Relaxed structures from a DFT study of these cases:
- tricarbonyl(trimethylenemethane)ruthenium adsorbed on α-cristobalite SiO2(101) with 4.9 OCH3 per nm²
- the reaction Ru(tmm)(CO)3 → Ru(tmm)(CO)2* + CO (Ru(tmm)(CO)3 = tricarbonyl(trimethylenemethane)ruthenium) on α-cristobalite SiO2(101) with 4.9 OCH3 per nm²

They can include metastable forms and reference structures, such as a clean host or a free molecule. Learned potentials proposed many of the starting structures, and made any amorphous part.

A slab (C15H38O67RuSi32), relaxed in r2SCAN+rVV10 with the first 40 atoms held:
153
Lattice="12.8567 0 0 -2.0524 12.6918 0 0 0 30" pbc="T T F"
H 7.08 2.814 6
H 3.353 5.987 6
H -0.375 9.16 6
H 8.755 12.333 6
H 1.73 0.184 6.474
H 10.859 3.357 6.474
H 7.132 6.53 6.474
H 3.405 9.703 6.474
O 5.86 1.102 7.332
O 2.133 4.275 7.332
O 11.262 7.448 7.332
O 7.535 10.621 7.332
Si 6.589 2.542 7.355
Si 2.862 5.715 7.355
Si -0.866 8.888 7.355
Si 8.264 12.061 7.355
Si 2.254 0.294 7.843
O 9.266 0.518 7.774
Si 11.383 3.467 7.843
O 5.539 3.691 7.774
Si 7.656 6.64 7.843
O 1.812 6.864 7.774
Si 3.929 9.813 7.843
O 10.942 10.037 7.774
O 0 2.816 7.898
O 9.129 5.989 7.898
O 5.402 9.162 7.898
O 1.675 12.335 7.898
Si 5.232 0.017 8.345
O 2.383 1.84 8.29
Si 1.505 3.19 8.345
O 11.512 5.013 8.29
Si 10.634 6.363 8.345
O 7.785 8.186 8.29
Si 6.907 9.536 8.345
O 4.058 11.358 8.29
O 7.806 2.577 8.414
O 4.078 5.75 8.414
O 0.351 8.923 8.414
O 9.48 12.096 8.414
Si 9.104 1.717 8.841
Si 5.379 4.893 8.849
Si 1.649 8.064 8.842
Si 10.776 11.238 8.842
O 10.406 2.673 8.866
O 6.68 5.85 8.863
O 2.951 9.02 8.866
O -0.774 12.19 8.867
O 5.267 0.651 9.832
O 1.537 3.825 9.832
O 10.664 7 9.831
O 6.936 10.166 9.834
O 8.903 1.09 10.313
O 5.21 4.306 10.343
O 1.446 7.452 10.32
O 10.555 10.644 10.325
Si 4.715 0.399 11.325
O 0.208 2.139 11.304
Si 0.971 3.564 11.32
O 9.316 5.327 11.306
Si 10.094 6.742 11.318
O 5.629 8.476 11.332
Si 6.379 9.906 11.327
O 1.901 11.666 11.332
O 3.688 1.572 11.735
O -0.055 4.735 11.737
O 9.079 7.922 11.733
O 5.352 11.08 11.741
Si 9.531 1.272 11.789
Si 5.802 4.488 11.84
Si 2.048 7.632 11.806
Si -1.676 10.804 11.803
O 10.998 0.603 11.883
O 3.518 6.981 11.92
O -0.212 10.127 11.857
O 7.267 3.824 11.981
O 9.683 2.837 12.144
O 5.93 6.045 12.246
O 2.183 9.195 12.195
O -1.51 12.358 12.218
Si 12.505 1.01 12.31
Si 8.808 4.183 12.325
Si 1.29 10.536 12.297
O 5.929 0.432 12.389
O 2.18 3.597 12.392
O 11.305 6.768 12.388
Si 5.026 7.379 12.358
O 7.592 9.956 12.395
O 8.548 0.536 12.834
Si 3.491 2.761 12.818
O 4.796 3.719 12.845
Si -0.248 5.926 12.82
O 1.06 6.885 12.841
Si 8.891 9.104 12.827
O 10.208 10.053 12.85
Si 5.182 12.278 12.82
O 12.584 1.617 13.811
O 9.019 4.73 13.832
O 1.326 11.124 13.808
O 5.092 7.942 13.871
O 3.23 2.208 14.316
O -0.51 5.39 14.32
O 8.624 8.559 14.322
H 3.712 9.426 14.337
O 4.924 11.741 14.32
H 10.329 3.321 14.632
H 3.159 7.751 14.624
H 4.291 0.461 14.717
H 0.677 3.736 14.75
H 9.757 6.863 14.733
C 4.018 8.43 14.664
H 6.251 10.215 14.83
H -0.333 10.415 14.842
H 1.003 0.437 14.943
H 5.212 1.964 14.938
C 9.472 3.932 14.925
H 6.165 4.5 14.866
H 1.115 9.385 14.943
C 0.759 10.42 14.907
C -0.016 0.83 14.97
H 12.132 0.001 15.054
C 4.23 1.497 15.053
C 0.487 4.747 15.113
H 1.424 5.312 15.102
C 9.603 7.878 15.105
H 10.558 8.411 15.091
C 5.951 11.212 15.159
H 6.827 11.867 15.159
H 8.666 3.289 15.289
H 7.154 5.99 15.285
C 6.348 5.318 15.552
H 9.778 4.609 15.722
H 4.367 8.484 15.695
H -0.124 1.478 15.84
H 1.06 10.93 15.822
H 4.056 4.029 16.044
H 3.948 1.525 16.106
H 0.112 4.702 16.137
H 9.237 7.836 16.131
H 5.551 11.158 16.172
C 5.254 5.816 16.32
C 4.293 4.839 16.724
H 6.409 7.471 17.108
O 6.852 1.709 17.225
C 5.612 6.77 17.325
C 6.643 2.82 17.417
H 3.507 5.135 17.41
Ru 6.317 4.682 17.705
H 4.852 7.109 18.019
C 8.119 5.162 18.1
O 9.197 5.492 18.309
C 5.691 4.534 19.509
O 5.284 4.47 20.576

A slab (C15H38O67RuSi32), relaxed in r2SCAN+rVV10 with the first 40 atoms held:
153
Lattice="12.8567 0 0 -2.0524 12.6918 0 0 0 30" pbc="T T F"
H 7.08 2.814 6
H 3.353 5.987 6
H -0.375 9.16 6
H 8.755 12.333 6
H 1.73 0.184 6.474
H 10.859 3.357 6.474
H 7.132 6.53 6.474
H 3.405 9.703 6.474
O 5.86 1.102 7.332
O 2.133 4.275 7.332
O 11.262 7.448 7.332
O 7.535 10.621 7.332
Si 6.589 2.542 7.355
Si 2.862 5.715 7.355
Si -0.866 8.888 7.355
Si 8.264 12.061 7.355
Si 2.254 0.294 7.843
O 9.266 0.518 7.774
Si 11.383 3.467 7.843
O 5.539 3.691 7.774
Si 7.656 6.64 7.843
O 1.812 6.864 7.774
Si 3.929 9.813 7.843
O 10.942 10.037 7.774
O 0 2.816 7.898
O 9.129 5.989 7.898
O 5.402 9.162 7.898
O 1.675 12.335 7.898
Si 5.232 0.017 8.345
O 2.383 1.84 8.29
Si 1.505 3.19 8.345
O 11.512 5.013 8.29
Si 10.634 6.363 8.345
O 7.785 8.186 8.29
Si 6.907 9.536 8.345
O 4.058 11.358 8.29
O 7.806 2.577 8.414
O 4.078 5.75 8.414
O 0.351 8.923 8.414
O 9.48 12.096 8.414
Si 9.107 1.72 8.849
Si 5.376 4.891 8.842
Si 1.647 8.065 8.842
Si 10.778 11.236 8.84
O 10.408 2.676 8.863
O 6.678 5.847 8.867
O 2.954 9.017 8.867
O -0.776 12.192 8.865
O 5.264 0.651 9.833
O 1.536 3.828 9.83
O 10.662 6.993 9.835
O 6.943 10.171 9.831
O 8.938 1.133 10.343
O 5.172 4.278 10.32
O 1.426 7.472 10.326
O 10.576 10.609 10.311
Si 4.699 0.39 11.321
O 0.188 2.153 11.303
Si 0.966 3.569 11.317
O 9.357 5.301 11.333
Si 10.107 6.732 11.327
O 5.63 8.491 11.327
Si 6.391 9.916 11.325
O 1.885 11.656 11.307
O 3.673 1.56 11.739
O -0.05 4.748 11.734
O 9.079 7.905 11.743
O 5.363 11.088 11.735
Si 9.53 1.314 11.839
Si 5.775 4.458 11.806
Si 2.051 7.631 11.805
Si -1.65 10.79 11.786
O 7.245 3.807 11.919
O 3.516 6.956 11.859
O -0.185 10.12 11.876
O 10.996 0.65 11.979
O -1.498 12.355 12.141
O 9.657 2.87 12.247
O 5.911 6.02 12.194
O 2.215 9.184 12.223
Si 12.537 1.009 12.322
Si 5.019 7.363 12.296
Si 1.32 10.529 12.311
O 5.909 0.422 12.392
O 2.176 3.594 12.387
Si 8.753 4.204 12.358
O 11.32 6.783 12.395
O 7.603 9.948 12.391
O 8.525 0.543 12.844
Si 3.48 2.752 12.821
O 4.788 3.71 12.841
Si -0.238 5.929 12.827
Si 8.91 9.105 12.821
O 10.223 10.055 12.833
Si 5.167 12.277 12.818
O 1.079 6.879 12.851
O -0.106 1.556 13.829
O 5.06 7.955 13.805
O 1.389 11.134 13.812
O 8.818 4.767 13.871
O 3.215 2.216 14.32
O -0.508 5.385 14.322
H 7.448 6.26 14.337
O 8.657 8.569 14.322
O 4.907 11.724 14.316
H 1.206 0.153 14.634
H 6.882 4.588 14.619
H 0.64 3.697 14.729
C 7.745 5.261 14.663
H 5.965 9.977 14.721
H 4.415 0.57 14.752
H 9.99 7.049 14.831
H 3.392 7.255 14.831
C 0.336 0.749 14.919
H 9.899 1.325 14.863
C 4.485 7.261 14.905
H 6.891 11.479 14.932
H 4.841 6.227 14.954
H 1.081 9.412 14.957
H 2.715 10.125 15.039
C 1.648 10.348 14.971
C 4.21 1.578 15.12
H 5.141 2.153 15.122
C 0.47 4.705 15.109
H 1.418 5.25 15.114
C 5.908 11.015 15.052
C 9.688 8.046 15.159
H 10.562 8.703 15.154
H 12.389 0.091 15.261
H 10.886 2.817 15.277
C 10.081 2.146 15.546
H 0.619 1.419 15.731
H 8.092 5.309 15.694
H 4.777 7.78 15.818
H 1.346 10.93 15.843
H 7.79 0.856 16.04
H 3.826 1.521 16.138
H 0.091 4.649 16.13
H 5.63 11.049 16.107
H 9.292 7.993 16.173
C 8.986 2.644 16.314
C 8.026 1.667 16.719
H 10.14 4.301 17.097
O 8.543 11.236 17.214
C 9.343 3.6 17.317
H 7.24 1.963 17.404
C 8.33 12.344 17.414
Ru 10.05 1.513 17.701
H 8.583 3.94 18.01
C 11.851 1.99 18.103
O 0.071 2.32 18.316
C 9.421 1.368 19.504
O 9.013 1.308 20.571

A slab (C15H38O67RuSi32), relaxed in r2SCAN+rVV10 with the first 40 atoms held:
153
Lattice="12.8567 0 0 -2.0524 12.6918 0 0 0 30" pbc="T T F"
H 7.08 2.814 6
H 3.353 5.987 6
H -0.375 9.16 6
H 8.755 12.333 6
H 1.73 0.184 6.474
H 10.859 3.357 6.474
H 7.132 6.53 6.474
H 3.405 9.703 6.474
O 5.86 1.102 7.332
O 2.133 4.275 7.332
O 11.262 7.448 7.332
O 7.535 10.621 7.332
Si 6.589 2.542 7.355
Si 2.862 5.715 7.355
Si -0.866 8.888 7.355
Si 8.264 12.061 7.355
Si 2.254 0.294 7.843
O 9.266 0.518 7.774
Si 11.383 3.467 7.843
O 5.539 3.691 7.774
Si 7.656 6.64 7.843
O 1.812 6.864 7.774
Si 3.929 9.813 7.843
O 10.942 10.037 7.774
O 0 2.816 7.898
O 9.129 5.989 7.898
O 5.402 9.162 7.898
O 1.675 12.335 7.898
Si 5.232 0.017 8.345
O 2.383 1.84 8.29
Si 1.505 3.19 8.345
O 11.512 5.013 8.29
Si 10.634 6.363 8.345
O 7.785 8.186 8.29
Si 6.907 9.536 8.345
O 4.058 11.358 8.29
O 7.806 2.577 8.414
O 4.078 5.75 8.414
O 0.351 8.923 8.414
O 9.48 12.096 8.414
Si 9.1 1.718 8.842
Si 5.377 4.892 8.843
Si 1.651 8.065 8.839
Si 10.78 11.238 8.849
O 10.408 2.669 8.868
O 6.68 5.848 8.865
O 2.952 9.021 8.865
O -0.776 12.196 8.865
O 5.266 0.654 9.83
O 1.54 3.814 9.839
O 10.66 6.983 9.84
O 6.944 10.18 9.825
O 8.863 1.116 10.319
O 5.183 4.29 10.325
O 1.46 7.445 10.314
O 10.606 10.651 10.343
Si 4.706 0.406 11.322
O 0.221 2.143 11.343
Si 0.993 3.565 11.336
Si 10.12 6.731 11.341
O 5.619 8.504 11.317
Si 6.382 9.927 11.315
O 1.868 11.687 11.322
O 9.373 5.3 11.373
O 3.682 1.587 11.723
O 5.354 11.099 11.718
O 10.965 0.582 11.818
Si 9.5 1.264 11.793
Si 5.815 4.472 11.801
O -0.02 4.748 11.751
Si 2.103 7.637 11.783
O 9.091 7.901 11.757
Si -1.654 10.815 11.839
O 7.276 3.794 11.879
O 3.566 6.964 11.874
O -0.179 10.171 11.952
O 2.248 9.202 12.143
O 9.677 2.816 12.207
O 5.982 6.032 12.182
Si 12.445 1.018 12.302
Si 8.781 4.155 12.345
Si 5.074 7.361 12.314
Si 1.355 10.534 12.326
O -1.548 12.376 12.265
O 5.918 0.44 12.387
O 2.199 3.589 12.411
O 11.347 6.784 12.395
O 7.603 9.967 12.371
Si 3.534 2.769 12.821
O 4.817 3.748 12.84
Si -0.19 5.958 12.817
O 1.118 6.908 12.83
Si 8.891 9.107 12.822
Si 5.158 12.272 12.821
O 8.536 0.52 12.853
O 10.213 10.043 12.853
O 12.399 1.649 13.797
O 5.149 7.923 13.829
O 1.52 11.077 13.84
O 8.793 4.658 13.884
H 2.115 0.625 14.056
O 3.454 2.209 14.332
O -0.422 5.446 14.332
O 8.579 8.581 14.316
O 4.873 11.697 14.299
H 10.835 0.64 14.734
H 9.701 6.87 14.695
H 2.768 9.643 14.691
H 6.114 10.082 14.728
C 2.521 1.265 14.841
H 0.691 3.761 14.811
H 6.512 6.662 14.773
C 11.88 0.922 14.903
H 5.695 1.999 14.873
H 9.544 2.99 14.888
C 9.56 4.082 14.942
H 10.592 4.427 14.894
H 7.322 2.84 15.029
H 1.555 5.307 14.991
C 5.544 7.133 14.952
C 1.921 10.283 14.951
H 12.465 0.016 15.089
C 0.591 4.807 15.109
C 9.519 7.861 15.113
C 5.851 11.065 15.121
H 4.799 6.36 15.167
H 10.467 8.401 15.183
H 6.755 11.678 15.193
H 1.708 1.79 15.344
H 1.089 9.664 15.301
C 6.556 2.229 15.485
H 3.038 0.629 15.56
H 2.229 10.959 15.748
H 11.932 1.566 15.782
H 5.628 7.797 15.811
H 9.111 4.403 15.883
H 9.091 7.754 16.11
H 5.421 10.957 16.117
H 0.292 4.86 16.156
C 6.896 1.341 16.549
H 4.928 0.449 16.567
O 3.081 3.731 16.955
H 8.736 2.375 17.059
C 5.777 0.716 17.183
C 4.166 3.426 17.157
C 7.911 1.793 17.449
C 6.698 4.681 17.431
O 7.158 5.729 17.355
Ru 5.972 2.921 17.545
H 5.943 0.11 18.066
H 8.118 1.208 18.336
C 5.774 2.874 19.446
O 5.676 2.805 20.584

A slab (C15H38O67RuSi32), relaxed in r2SCAN+rVV10 with the first 40 atoms held:
153
Lattice="12.8567 0 0 -2.0524 12.6918 0 0 0 30" pbc="T T F"
H 7.08 2.814 6
H 3.353 5.987 6
H -0.375 9.16 6
H 8.755 12.333 6
H 1.73 0.184 6.474
H 10.859 3.357 6.474
H 7.132 6.53 6.474
H 3.405 9.703 6.474
O 5.86 1.102 7.332
O 2.133 4.275 7.332
O 11.262 7.448 7.332
O 7.535 10.621 7.332
Si 6.589 2.542 7.355
Si 2.862 5.715 7.355
Si -0.866 8.888 7.355
Si 8.264 12.061 7.355
Si 2.254 0.294 7.843
O 9.266 0.518 7.774
Si 11.383 3.467 7.843
O 5.539 3.691 7.774
Si 7.656 6.64 7.843
O 1.812 6.864 7.774
Si 3.929 9.813 7.843
O 10.942 10.037 7.774
O 0 2.816 7.898
O 9.129 5.989 7.898
O 5.402 9.162 7.898
O 1.675 12.335 7.898
Si 5.232 0.017 8.345
O 2.383 1.84 8.29
Si 1.505 3.19 8.345
O 11.512 5.013 8.29
Si 10.634 6.363 8.345
O 7.785 8.186 8.29
Si 6.907 9.536 8.345
O 4.058 11.358 8.29
O 7.806 2.577 8.414
O 4.078 5.75 8.414
O 0.351 8.923 8.414
O 9.48 12.096 8.414
Si 5.376 4.891 8.84
Si 1.647 8.065 8.845
Si 10.773 11.238 8.84
Si 9.107 1.721 8.851
O 10.411 2.673 8.863
O 6.678 5.848 8.867
O 2.953 9.019 8.867
O -0.773 12.185 8.868
O 1.527 3.804 9.842
O 10.692 7.014 9.819
O 6.953 10.163 9.833
O 5.274 0.622 9.851
O 5.169 4.272 10.313
O 1.441 7.472 10.33
O 10.514 10.642 10.315
O 8.928 1.154 10.351
O 9.439 5.219 11.212
Si 4.728 0.339 11.345
O 0.286 2.062 11.348
Si 0.997 3.513 11.341
Si 10.126 6.679 11.292
O 5.627 8.454 11.296
Si 6.405 9.867 11.318
O 1.91 11.608 11.324
O 9.051 7.808 11.706
O 5.374 11.036 11.736
Si 9.542 1.319 11.843
O 3.712 1.508 11.788
Si 5.807 4.441 11.786
O -0.047 4.657 11.786
Si 2.043 7.607 11.821
O -0.227 10.076 11.762
Si -1.699 10.743 11.787
O 11.006 0.652 11.929
O 7.28 3.796 11.861
O 3.52 6.96 11.891
O 5.925 5.998 12.189
O 9.655 2.858 12.302
Si 8.781 4.219 12.306
Si 5.039 7.34 12.296
O 2.152 9.159 12.279
Si 1.242 10.5 12.28
O -1.546 12.277 12.269
O 5.929 0.331 12.433
Si 12.53 0.969 12.373
O 2.232 3.572 12.385
O 11.329 6.736 12.369
O 7.611 9.864 12.387
O 8.55 0.518 12.837
Si 3.533 2.735 12.832
O 4.85 3.674 12.831
Si -0.245 5.878 12.836
O 1.08 6.817 12.841
Si 8.904 8.987 12.808
O 10.226 9.927 12.819
Si 5.231 12.228 12.817
O 8.822 4.992 13.715
O 5.126 7.935 13.802
O 1.161 11.143 13.767
O -0.245 1.55 13.875
H 3.726 10.165 13.875
O -0.533 5.391 14.343
O 8.642 8.421 14.29
H 7.911 11.236 14.343
O 5.156 11.619 14.334
O 3.285 2.252 14.353
H 6.991 4.479 14.579
H 7.41 6.216 14.568
H 0.688 3.745 14.706
C 7.803 5.205 14.683
H -0.408 10.157 14.719
C 4.073 10.758 14.721
H 4.736 6.146 14.814
H 4.326 0.533 14.852
H 10.082 7.045 14.895
C 4.575 7.225 14.907
C 0.644 10.416 14.876
H -1.539 12.604 14.92
C 0.376 0.992 15.027
H 5.25 2.047 15.035
H 3.5 7.415 14.985
H 1.211 9.494 15.042
C 4.265 1.583 15.145
C 0.426 4.708 15.147
H 3.256 11.36 15.115
H 1.35 1.458 15.176
C 9.651 7.999 15.204
H 9.122 12.315 15.21
H 1.334 5.308 15.263
H 10.443 8.75 15.275
C 8.299 11.62 15.278
O 8.688 2.537 15.505
H 4.441 10.089 15.494
H 8.242 5.087 15.673
H 6.549 9.612 15.715
C 8.576 1.438 15.817
H 5.067 7.574 15.815
H 0.726 11.048 15.761
H 12.594 1.194 15.889
H -0.022 4.543 16.126
H 3.958 1.65 16.188
H 9.181 7.89 16.181
Ru 6.43 12.336 16.35
C 8.079 10.91 16.471
C 6.933 10.104 16.603
C 4.818 12.548 17.299
H 6.723 9.634 17.556
H 9.623 11.959 17.627
C 8.623 11.536 17.744
O 5.885 0.004 17.875
C 7.591 12.659 17.944
H 8.621 10.858 18.6
O 9.636 0.769 18.834

A slab (C15H38O67RuSi32), relaxed in r2SCAN+rVV10 with the first 40 atoms held:
153
Lattice="12.8567 0 0 -2.0524 12.6918 0 0 0 30" pbc="T T F"
H 7.08 2.814 6
H 3.353 5.987 6
H -0.375 9.16 6
H 8.755 12.333 6
H 1.73 0.184 6.474
H 10.859 3.357 6.474
H 7.132 6.53 6.474
H 3.405 9.703 6.474
O 5.86 1.102 7.332
O 2.133 4.275 7.332
O 11.262 7.448 7.332
O 7.535 10.621 7.332
Si 6.589 2.542 7.355
Si 2.862 5.715 7.355
Si -0.866 8.888 7.355
Si 8.264 12.061 7.355
Si 2.254 0.294 7.843
O 9.266 0.518 7.774
Si 11.383 3.467 7.843
O 5.539 3.691 7.774
Si 7.656 6.64 7.843
O 1.812 6.864 7.774
Si 3.929 9.813 7.843
O 10.942 10.037 7.774
O 0 2.816 7.898
O 9.129 5.989 7.898
O 5.402 9.162 7.898
O 1.675 12.335 7.898
Si 5.232 0.017 8.345
O 2.383 1.84 8.29
Si 1.505 3.19 8.345
O 11.512 5.013 8.29
Si 10.634 6.363 8.345
O 7.785 8.186 8.29
Si 6.907 9.536 8.345
O 4.058 11.358 8.29
O 7.806 2.577 8.414
O 4.078 5.75 8.414
O 0.351 8.923 8.414
O 9.48 12.096 8.414
Si 9.104 1.717 8.845
Si 5.373 4.891 8.841
Si 1.651 8.064 8.844
Si 10.78 11.24 8.844
O 10.405 2.677 8.866
O 6.68 5.843 8.867
O 2.953 9.021 8.865
O -0.774 12.195 8.864
O 5.265 0.649 9.832
O 1.539 3.844 9.822
O 10.645 6.965 9.847
O 6.949 10.173 9.832
O 8.918 1.1 10.323
O 5.14 4.286 10.316
O 1.466 7.46 10.328
O 10.599 10.648 10.332
Si 4.718 0.39 11.328
O 0.242 2.149 11.293
Si 0.998 3.577 11.318
O 5.655 8.463 11.299
Si 6.387 9.9 11.319
O 1.901 11.66 11.332
Si 10.138 6.743 11.361
O 9.388 5.323 11.478
O 3.692 1.558 11.75
O 5.345 11.053 11.742
Si 9.542 1.259 11.805
O 7.271 3.755 11.772
Si 5.805 4.431 11.778
O -0.031 4.741 11.754
Si 2.108 7.628 11.802
O 9.11 7.916 11.77
Si -1.633 10.825 11.813
O 11.019 0.614 11.888
O 3.576 6.963 11.878
O -0.173 10.145 11.91
O 9.663 2.815 12.214
O 5.975 5.985 12.191
O 2.242 9.187 12.2
O -1.489 12.38 12.225
Si 12.527 1.035 12.31
Si 8.742 4.135 12.342
Si 5.092 7.333 12.304
Si 1.345 10.524 12.333
O 5.944 0.43 12.381
O 2.226 3.622 12.366
O 11.386 6.819 12.385
O 7.596 9.949 12.395
O 8.567 0.484 12.834
Si 3.509 2.758 12.823
O 4.848 3.679 12.842
Si -0.188 5.943 12.829
O 1.139 6.87 12.845
Si 8.913 9.13 12.82
O 10.221 10.077 12.834
Si 5.18 12.256 12.818
O -0.245 1.689 13.785
O 5.2 7.92 13.809
O 1.436 11.09 13.846
O 8.625 4.572 13.905
O 3.207 2.239 14.319
O -0.46 5.439 14.339
O 8.675 8.603 14.342
O 4.901 11.727 14.318
H 7.202 3.111 14.379
H 10.591 7.775 14.443
H 4.386 0.571 14.728
H 6.055 10.048 14.741
C 8.107 3.57 14.79
H 0.667 3.762 14.831
H 6.509 6.646 14.801
C 5.543 7.137 14.949
H 2.803 9.945 14.911
H 0.521 0.228 15.046
C 12.56 0.951 14.999
H 8.855 2.793 14.966
H 1.528 5.314 14.968
C 1.767 10.284 14.976
H 11.605 0.424 15.095
C 4.157 1.557 15.136
C 0.568 4.811 15.114
C 9.707 7.964 15.063
H 1.105 9.416 15.053
C 5.88 11.059 15.114
H 6.826 11.609 15.115
H 5.08 2.137 15.224
H 4.782 6.377 15.152
H 9.329 6.913 15.276
H -1.393 10.099 15.325
H 9.83 10.728 15.574
H 7.859 4.048 15.734
H -0.204 1.659 15.823
H 5.611 7.807 15.805
H 1.644 10.901 15.867
C 10.621 10.124 16.022
H 3.716 1.445 16.126
H 5.498 11.01 16.133
H 0.285 4.884 16.163
C 10.12 8.72 16.338
H -0.975 7.335 16.374
O 10.773 3.796 16.822
H 7.977 8.886 16.926
H 10.947 10.611 16.944
C 10.245 4.799 16.969
C 11.113 7.772 17.017
Ru 9.397 6.529 17.312
C 8.959 8.622 17.323
C 7.545 5.954 17.455
O 6.444 5.694 17.634
H -1.304 8.216 17.908
H 9.16 9.153 18.252
C 9.693 6.5 19.117
O 9.891 6.509 20.247

A slab (C15H38O67RuSi32), relaxed in r2SCAN+rVV10 with the first 40 atoms held:
153
Lattice="12.8567 0 0 -2.0524 12.6918 0 0 0 30" pbc="T T F"
H 7.08 2.814 6
H 3.353 5.987 6
H -0.375 9.16 6
H 8.755 12.333 6
H 1.73 0.184 6.474
H 10.859 3.357 6.474
H 7.132 6.53 6.474
H 3.405 9.703 6.474
O 5.86 1.102 7.332
O 2.133 4.275 7.332
O 11.262 7.448 7.332
O 7.535 10.621 7.332
Si 6.589 2.542 7.355
Si 2.862 5.715 7.355
Si -0.866 8.888 7.355
Si 8.264 12.061 7.355
Si 2.254 0.294 7.843
O 9.266 0.518 7.774
Si 11.383 3.467 7.843
O 5.539 3.691 7.774
Si 7.656 6.64 7.843
O 1.812 6.864 7.774
Si 3.929 9.813 7.843
O 10.942 10.037 7.774
O 0 2.816 7.898
O 9.129 5.989 7.898
O 5.402 9.162 7.898
O 1.675 12.335 7.898
Si 5.232 0.017 8.345
O 2.383 1.84 8.29
Si 1.505 3.19 8.345
O 11.512 5.013 8.29
Si 10.634 6.363 8.345
O 7.785 8.186 8.29
Si 6.907 9.536 8.345
O 4.058 11.358 8.29
O 7.806 2.577 8.414
O 4.078 5.75 8.414
O 0.351 8.923 8.414
O 9.48 12.096 8.414
Si 9.107 1.72 8.849
Si 5.376 4.891 8.842
Si 1.647 8.065 8.842
Si 10.778 11.236 8.841
O 10.408 2.676 8.863
O 6.678 5.847 8.866
O 2.953 9.017 8.866
O -0.776 12.192 8.865
O 5.264 0.651 9.833
O 1.536 3.827 9.831
O 10.664 6.994 9.834
O 6.942 10.17 9.832
O 8.937 1.134 10.344
O 5.171 4.278 10.32
O 1.427 7.471 10.325
O 10.577 10.609 10.312
Si 4.697 0.393 11.321
O 0.185 2.158 11.308
Si 0.965 3.572 11.318
O 9.352 5.305 11.327
Si 10.104 6.734 11.326
O 5.621 8.498 11.333
Si 6.388 9.92 11.325
O 1.879 11.662 11.309
O 3.673 1.567 11.735
O -0.05 4.755 11.729
O 9.078 7.909 11.738
O 5.364 11.097 11.732
Si 9.528 1.318 11.84
Si 5.774 4.461 11.805
Si 2.05 7.633 11.805
Si -1.653 10.792 11.789
O 7.243 3.808 11.92
O 3.514 6.955 11.862
O -0.187 10.123 11.881
O 10.993 0.653 11.983
O -1.501 12.358 12.142
O 9.656 2.876 12.245
O 5.91 6.024 12.189
O 2.216 9.188 12.217
Si 12.534 1.012 12.326
Si 5.016 7.365 12.299
Si 1.32 10.531 12.312
O 5.906 0.426 12.393
O 2.174 3.598 12.389
Si 8.751 4.209 12.355
O 11.314 6.782 12.397
O 7.6 9.95 12.391
O 8.522 0.551 12.846
Si 3.479 2.756 12.821
O 4.786 3.716 12.842
Si -0.24 5.932 12.826
Si 8.907 9.106 12.82
O 10.219 10.058 12.834
Si 5.166 12.283 12.818
O 1.073 6.887 12.851
O -0.11 1.557 13.834
O 5.062 7.947 13.811
O 1.393 11.13 13.815
O 8.817 4.779 13.866
O 3.216 2.217 14.319
O -0.503 5.384 14.32
H 7.431 6.254 14.34
O 8.653 8.565 14.319
O 4.906 11.727 14.315
H 1.204 0.157 14.64
H 6.886 4.575 14.618
H 0.642 3.697 14.737
C 7.741 5.258 14.662
H 5.968 9.983 14.722
H 4.399 0.563 14.759
H 4.708 6.146 14.815
H 9.995 7.054 14.834
C 0.331 0.749 14.924
H 9.896 1.34 14.86
C 4.527 7.222 14.913
H 6.89 11.488 14.933
H 3.449 7.391 14.992
H 1.046 9.434 14.984
H 2.717 10.064 14.998
C 1.66 10.339 14.969
C 4.212 1.577 15.116
H 5.151 2.14 15.099
C 0.484 4.713 15.103
H 1.436 5.252 15.082
C 5.908 11.021 15.053
C 9.683 8.049 15.162
H 10.551 8.713 15.164
H 12.385 0.087 15.261
H 10.882 2.827 15.292
C 10.074 2.154 15.551
H 0.608 1.418 15.739
H 8.09 5.307 15.693
H 5.012 7.58 15.822
H 1.424 10.941 15.847
H 7.781 0.862 16.027
H 3.839 1.54 16.14
H 0.122 4.676 16.131
H 5.629 11.055 16.106
H 9.28 7.99 16.173
C 8.976 2.648 16.316
C 8.013 1.669 16.71
H 10.127 4.3 17.116
O 8.526 11.231 17.22
C 9.328 3.599 17.326
H 7.225 1.96 17.395
C 8.311 12.34 17.412
Ru 10.032 1.509 17.703
H 8.564 3.936 18.017
C 11.83 1.988 18.117
O 0.05 2.314 18.336
C 9.395 1.351 19.502
O 8.989 1.28 20.57
